Within PBEsol, PtFe2 (space group C2/m) (under an applied pressure of 9 GPa) is found to have a lattice constant a of 8.854 Å, a lattice constant b of 2.738 Å, a lattice constant c of 6.514 Å, a density of 13.79 g/cm³, a mean distance to the nearest neighbour of 2.457 Å and a shortest distance from Fe to its first shell of neighbours of 2.393 Å.